compound, symmetry, method, absolute value of the spin moment μ_S at the Ce site (SOC included) [μB], total m_s (with SOC) [μB per formula unit]
CeNbO4I, C2/m, r²SCAN, 0.40, 0.55